Simulation summary

formula & symmetry & case & functional & volume [Å^3/atom] \\
\hline
BaCa2Pb & No. 63 & - & r²SCAN & 40.7 \\
CaMgMo2N6 & P1 & +2% biaxial strain in the (010) plane & PET-OMAD-S (machine-learned potential) & 14.1 \\